DFT results

monoclinic Fe3NaO2F6 (space group P2_1/c, no. 14) | PBE+U | maximum site-projected spin moment: 4.350 Bohr magnetons